Calculated properties

the reaction MoO(EtCp)* → Mo(EtCp)* + O* on Mo(110)
functional: harmonic transition-state theory on r²SCAN+rVV10//rev-vdW-DF2
remark: the same calculation in rev-vdW-DF2 missed its lab check on barriers
log₁₀ of the forward rate constant kf (s⁻¹) at 200 °C: 3.6
log₁₀ of the forward rate constant kf (s⁻¹) at 300 °C: 5.3
log₁₀ of the forward rate constant kf (s⁻¹) at 400 °C: 6.5
log10 of the reverse rate constant in s⁻¹ at 300 °C, per site at unit coverages: 5.1

bare Pt(111) surface, reaction [C2H3O2]* + MoCl5 → Cl* + [C2H3O2]MoCl4* at a full inhibitor layer of acetic acid (bound by AcOH → C2H3O2* + ½ H2; 7.2 per nm²), less one molecule per cell,, 1.67 nm² cell
functional: r²SCAN+rVV10
remark: not checked against measurements; a product has no bond to the surface, and might desorb
reaction energy from the separated reactants to the adsorbed products: -1.69 eV

polar dissociation of an isolated SiCl2(PH3) molecule to SiCl2⁻ and PH3⁺ by electron impact
functional: CCSD(T)//ωB97X-D3(BJ)
remark: not checked against measurements
thermochemical threshold at 0 K: 8.91 eV

AlSb (F-43m, no. 216), (111) CTB, a rotation twin, under 2% tensile biaxial strain in the plane
functional: PBEsol on r²SCAN geometries
remark: not checked against measurements
planar fault energy: 14.6 mJ/m²

SiO2 on Si0.75Ge0.25(110) strained to Si, O atom (bonded to 2 Si at 1.63 to 1.67 Å with an angle of 127°; 3.2 Å from the defect's centre; 0.9 Å into the amorphous SiO2 from the interface) at a Si dangling bond (backed by two Si and one Ge) (charge 0; spin moment 1 μB; 0.9 Å into the Si0.75Ge0.25 from the interface) in a stack
functional: PBEsol ΔSCF on HSE06 geometries
remark: atoms' shifts narrowly missed their lab check; one small model of the interface
oxygen 1s chemical shift excluding final-state screening, referred to the average photoemission line inside the amorphous SiO2 film without the defect: 0.02 eV
core-hole screening part of the oxygen 1s XPS peak shift from the mean position inside the defect-free amorphous SiO2 layer: -1.10 eV

chlorine interstitial (Cl_i) in amorphous Ga-Zn oxide with Ga:Zn = 1:2, at a site where it rests at charge -1 as a chloride ion, with Cl bonded to Zn at 2.27 Å, Fermi level at the conduction band minimum, against ½Cl2
functional: DD-PBE0
remark: a learned potential made the glass; not checked against measurements; one site in one model
E_form, charge state -1: -2.38 eV

CH3CH2OH* → CH2CH2OH* + H* on ethylbenzene-precovered Ru(0001) (1.3 molecules/nm²), 1.59 nm² cell, PhEt: ethylbenzene
functional: r²SCAN+rVV10//rev-vdW-DF2
remark: the same calculation in rev-vdW-DF2 missed its lab check on clean surfaces' barriers; the clean surface's cell may differ in width
difference in gas-referenced transition-state energy between the covered and clean surfaces (covered − clean): 0.38 eV

the reaction CH2CO* → CH2* + CO* on Ni(111)
functional: rev-vdW-DF2
remark: not checked against measurements
reaction energy at infinite separation of the adsorbed species: -0.88 eV

P substituting for Al at the Σ5 (310)[001] symmetric tilt grain boundary in CsCl-type RuAl, 1.18 solute atoms per nm²
functional: PBEsol + Landauer transport
remark: the same calculation in r2SCAN missed its lab check on pure metals' clean boundaries; may not be converged
RA_doped − RA_clean: 0.090 fΩ m²
RA product: 2.33 fΩ m²
mean electron reflectivity: 75.4 %
conductance per area from the Landauer formula: 0.3230 ×10¹⁵ S/m²

reaction of HF with the SiF2O(SiH2O) ring (a cluster representing strained SiO2) in water that breaks the Si–O bond of SiF2-O, 3 further explicit waters, etchant at 1 mol/L, associative path
functional: LC-ωPBE-D3(BJ)/SMD//B3LYP-D4
remark: this method missed its lab check
Gibbs free energy of the product complex relative to the separated reactants at 25 °C: -103.8 kJ mol⁻¹

amorphous 1:4:1 indium-gallium-zinc oxide, O atom (bonded to 2 Ga and 1 Zn at 1.82 to 2.01 Å), defect-free, quenched sample 2
functional: r²SCAN with semicore states
remark: such values missed their lab check; a learned potential made the glass
¹⁷O quadrupolar coupling constant C_Q: 4.93 MHz

gaseous TaI3⁻, quartet, anion of: tantalum triiodide
functional: ωB97X-D3(BJ)
ω_1 (harmonic, 6 modes in ascending order): 26 1/cm
ω_2 (harmonic, 6 modes in ascending order): 34 1/cm
ω_3 (harmonic, 6 modes in ascending order): 35 1/cm
ω_4 (harmonic, 6 modes in ascending order): 151 1/cm
ω_5 (harmonic, 6 modes in ascending order): 203 1/cm
ω_6 (harmonic, 6 modes in ascending order): 204 1/cm

gas-phase reaction Pt(acac)2 → Pt(acac) + acac, acac: acetylacetonate
functional: a collision-limit estimate on PBE0-D3(BJ) with Lindemann falloff
remark: not checked against measurements
log k upper limit (base 10, k in s⁻¹) at 300 °C and 100 Pa N2: -19.4

ZnGaInO4 (P2/m, no. 10), S at the O position, Ga and Zn ordered in rows, charge 0, on the O site with 1 Ga at 1.94 Å and 3 In at 2.21 to 2.23 Å, atom: Ga with 4 O at 1.91 to 1.93 Å and 1 S at 2.23 Å, 2.2 Å from the defect
functional: PBEsol ΔSCF on r²SCAN geometries
remark: such values missed their lab check, which had only other elements
Ga 2p binding energy shift with respect to the pristine bulk: 0.05 eV

m-ZrO2, Fe at the Zr position, charge 0, spin 2, about C1 symmetry, nucleus: O with 1 Fe at 2.03 Å and 2 Zr at 2.08 to 2.14 Å, 2.03 Å from the atom with the most spin
functional: HSE
remark: the ground state is unsure
p contribution to the site's PAW-sphere spin magnetisation: 0.130 electrons

SiI adsorbed on Si-terminated TaSi2(10-12)
functional: r²SCAN+rVV10//rev-vdW-DF2
remark: the same calculation in rev-vdW-DF2 missed its lab check
E_form (ref. SiH4(g), HI(g), H2(g)): -1.70 eV

elementary step CH3CH(CH3)NH* + * → CH3CH(CH3)N* + H* on θ-CuAl2(001) with Al termination
functional: harmonic transition-state theory on RPBE//rev-vdW-DF2
log₁₀ of the forward rate constant kf (s⁻¹) at 200 °C: 1.1
log₁₀ of the forward rate constant kf (s⁻¹) at 300 °C: 3.2
log₁₀ of the forward rate constant kf (s⁻¹) at 400 °C: 4.7
log10 of the reverse rate constant in s⁻¹ at 300 °C, per site at unit coverages: 0.7

amorphous 10:1:1 indium-gallium-zinc oxide, O atom (of a hydroxyl; neighbours Ga at 1.99 Å (which has 5 O), In at 2.23 Å (4 O), In at 2.33 Å (6 O); H at 1.033 Å; 1.03 Å from the defect) at an O vacancy holding two H (charge +2; as one H on metal and a hydroxyl; the missing O was bonded to 3 In and 1 Zn; nearest metals In at 1.9 Å, In at 2.3 Å, Zn at 2.6 Å, In at 2.8 Å and In at 3.4 Å)
functional: LAK on r²SCAN geometries
remark: such values missed their lab check; a learned potential made the glass; the sign means little, as η is near 1
¹⁷O quadrupolar coupling constant C_Q: -2.51 MHz
quadrupolar asymmetry parameter ηQ: 0.98

SiCl2CH3* → SiClCH3* + Cl* on Co(0001)
functional: r²SCAN+rVV10//rev-vdW-DF2
remark: not checked against measurements
reaction energy at infinite separation of the adsorbed species: -0.57 eV

SiCl + NCO dissociation channel of the isolated SiCl(NCO) molecule
functional: ωB97M-V//ωB97X-D3(BJ)
remark: not checked against measurements
bond strength (BDE, 0 K): 4.77 eV

sinoite (Si2ON2), Cr at an interstitial site, in the growth that favours it most, with chemical potentials relative to the elements of 0 eV for Cr
functional: r²SCAN with HSE06 band edges
remark: a lower state may be missing; an unsure finite-size correction; not checked against measurements
formation energy at the VBM for charge state +3: -2.79 eV
formation energy at the VBM for charge state +2: -2.84 eV
formation energy at the VBM for charge state -3: 21.57 eV
formation energy at the VBM for charge state -4: 28.70 eV

Si, Be at an interstitial site, net spin 0 μB at charge +2 and 1 μB at charge +1
functional: HISS
remark: such values missed their lab check
Franck–Condon relaxation energy in charge state +2 after a vertical transition from charge state +1: 0.08 eV
Franck–Condon relaxation energy in charge state +1 after a vertical transition from charge state +2: 0.08 eV

gas-phase protolysis Rh(CH2CHCH2)3 + HN(CH3)2 → Rh(CH2CHCH2)2(N(CH3)2) + CH3CHCH2
functional: PBE0-D3(BJ)//ωB97X-D3(BJ)
remark: the same calculation in ωB97M-V missed its lab check on activation energies; the saddle lies below the separated products
ΔH‡(298 K) relative to separated reactants on the singlet surface: 63.8 kJ mol⁻¹

one niobium atom on an unsupported, defect-free monolayer of 1H-MoSe2
functional: RPBE on r²SCAN+rVV10 geometries
remark: not checked against measurements; a trap on the path costs more to leave; assumes that the spin changes freely
energy barrier for passing through the monolayer from the landing site: 0.56 eV

SiH2I2 adsorbed on dried amorphous SiO2, with strained, exposed Si and 1.4 free OH per nm², coverage 0.69 per nm², reacted: split into SiHI2 (on O) and H (on Si), 1 Si-H bond opened
functional: RPBE-D3//r²SCAN+rVV10
remark: the same calculation in r2SCAN+rVV10 missed its lab check; one small patch, and a learned potential made the glass; the surface is metastable, as it has a lower form; other products may be lower
reactive adsorption energy relative to the gas-phase molecule (negative = exothermic): -2.67 eV

dissociative (e,2e) reaction of gas-phase GaHF leading to neutral GaH and the F⁺ ion
functional: PBE0-D3(BJ)//ωB97X-D3(BJ)
remark: not checked against measurements
thermochemical threshold at 0 K: 21.43 eV

reaction Ni(iPr-amd)* → Ni* + iPr-amd* on Ni/Si-terminated NiSi(111), iPr-amd: N,N'-diisopropylacetamidinate
functional: harmonic transition-state theory on r²SCAN+rVV10//rev-vdW-DF2
remark: the same calculation in rev-vdW-DF2 missed its lab check on barriers; DFT didn't follow the whole path
log₁₀ of the forward rate constant kf (s⁻¹) at 200 °C: -1.6
log₁₀ of the forward rate constant kf (s⁻¹) at 300 °C: 0.9
log₁₀ of the forward rate constant kf (s⁻¹) at 400 °C: 2.7
log10 of the reverse rate constant in s⁻¹ at 300 °C, per site at unit coverages: 0.3

x = 1.5 composition of a-SiOₓ modeled by Si44O66, reaction Si-O + H2O → Si-OH + H-O of one molecule with one Si-O bond, at one 1.64 Å bond picked as typical, with the attacked Si bonded to 4 O, and the leaving O to 2 Si at an angle of 124° to the bond
functional: r²SCAN on r²SCAN+rVV10 geometries
remark: not checked against measurements; the glass is a bond-switching model
encounter complex energy relative to the infinitely separated molecule and glass: -0.46 eV

a-InZnO (In:Zn = 1:5), O atom (neighbours Zn at 2.02 Å (which has 4 O), Zn at 2.11 Å (3 O), In at 2.21 Å (5 O), In at 2.29 Å (5 O); 2.33 Å from the defect) at an O vacancy (charge +1; the missing O was bonded to 1 In and 3 Zn; nearest metals Zn at 1.7 Å, Zn at 2.3 Å, Zn at 2.4 Å, In at 2.6 Å and Zn at 3.3 Å)
functional: r²SCAN
remark: not checked against measurements; a learned potential made the glass; this form is never the stable one in HSE06
isotropic ¹⁷O hyperfine constant a_iso: -84.0 MHz
smallest-magnitude ¹⁷O A-tensor principal component: -67.0 MHz
¹⁷O hyperfine tensor eigenvalue of second-largest magnitude: -68.0 MHz
largest-magnitude ¹⁷O A-tensor principal component: -117 MHz

AlB2-type Ga2Ba, r2SCAN structure
functional: r²SCAN + Boltzmann transport with a constant mean free path
remark: this method missed its lab check; the mean Hall coefficient's sign depends on the scattering that is assumed; so anisotropic that a polycrystal's value can lie far from the mean
ordinary low-field Hall coefficient RH for B ∥ a at 295 K (negative for electrons): -15.5 ×10⁻¹⁰ m³/C
ordinary weak-field Hall coefficient at 295 K with the field along the c axis (negative for electron-like carriers): 7.91 ×10⁻¹⁰ m³/C
295 K ordinary Hall coeff. (low field, avg. over directions, − for electrons, + for holes): -7.67 ×10⁻¹⁰ m³/C

a-GaZnO (Ga:Zn = 1:1), Ga atom (neighbours O at 1.79, 1.85 and 1.87 Å; nearest metal Ga at 2.60 Å; 1.61 Å from the defect) with the most spin in its sphere at an O vacancy (charge +1; the missing O was bonded to 3 Ga; nearest metals Ga at 1.6 Å, Ga at 1.9 Å, Ga at 2.7 Å, Zn at 3.2 Å and Zn at 3.2 Å)
functional: LAK on r²SCAN geometries
remark: a learned potential made the glass; this form is never the stable one in HSE06
s-like net spin within the atom's PAW radius: 0.053 electrons
p spin population ρp inside the atom's PAW sphere: 0.095 electrons
d-orbital spin population in the atom's PAW sphere: 0.017 electrons

t-phase ZrO2 (space group P42/nmc) with 3.12 cation% Lu and 3.12 cation% Ta, stress-free, one quasi-random Zr30LuTaO64 cell
functional: LDA
remark: the same calculation in r2SCAN+rVV10 missed its lab check; functionals disagree widely
⟨ε^S⟩, static relative permittivity: 42.3
lowest principal clamped static permittivity ε^S: 21.1
intermediate principal clamped static permittivity ε^S: 51.0
largest principal static relative permittivity ε^S: 55.0